Simulation summary

- monoclinic magnesium metasilicate (100) surface (C2/m), 20.7 Å slab: r2SCAN+D3(BJ) (remark: doubtful: it includes the strain energy of another functional's geometry) surface energy 1.43 J m-2
- HfTaN2 (Amm2), neutral N vacancy (site 1 of 2), 36-atom cell: GGA-PBEsol near-Fermi-level density of states (DOS, window half-width ≈ 0.4 eV) 0.331 states/eV per atom
- YAl2N3 (P21/m), (100) surface, 11.1 Å film: r2SCAN+SOC VBM depth below vacuum 2.80 eV
- hexagonal Mg2SeTe (P-6m2): LDA mean atomic volume 22.8 Å³/atom
- gold, (110) slab, approximately 9 Å thick, with Ag on the outermost Au sites: GGA-PBEsol near-Fermi-level density of states (DOS, window half-width ≈ 0.2 eV) 0.327 states/eV per atom
- WMoTe3Se, free-standing 2D crystal: LDA (remark: doubtful: it includes the strain energy of another functional's geometry) ΔE_mix vs. isostructural 2D WMoSe4 and 2D WMoTe4 13.30 meV per atom
- HP3-silicon disulfide: MS2 calculated E_g^dir 3.903 eV
- InGaAsSb (R3m), (11-20) surface, 4.4 Å film: PBEsol+D3 calculated band gap E_g 1.34 eV
- orthorhombic zinc metasilicate (Imm2), O-site N (site 4 of 4), 16.7% N-doped: r²SCAN unit cell dimension a 2.776 angstrom, b-axis length 10.84 angstrom, unit-cell parameter c 5.909 angstrom, average bond length at the dopant site (3 nearest neighbors) 1.815 angstrom, lattice volume change on a per-atom basis 2.178 %
- cubic titanium monoxide (Pm-3m): GGA-PBE near-Fermi-level density of states (DOS, window half-width ≈ 0.4 eV) 0.695 states/eV per atom
- monoclinic PbCdSnTe3 (Cm): GGA-PBEsol formation energy per atom -0.30 eV atom⁻¹
- Cd2Zn2S3Se (P3m1), neutral Cd vacancy (site 2 of 2), 32-atom cell, from the pure elements: GGA-PBEsol formation energy E_f 3.62 eV
- L21 FeCo2Ge (110) surface, 6.0 Å slab: GGA-PBEsol net magnetization 1.23 μB/atom
- CoNiGeSi3, (11-20) slab, approximately 8 Å thick, with Pd on the outermost Co sites: LDA work function Φ 4.81 eV
- Ta2O5 (Pmmn), (010) surface, 6.6 Å film: GGA-PBE surface energy 0.63 J m-2
- Mg2GeSiO6 (R3): GGA-PBE unit cell dimension a 4.902 angstrom, unit-cell parameter c 13.79 angstrom